Simulation summary

Compound; Symmetry; Functional; Bulk modulus [GPa]
Hf3 Rh4 Si4 Ti1; Cm; PET-OMAD-S (machine-learned potential); 180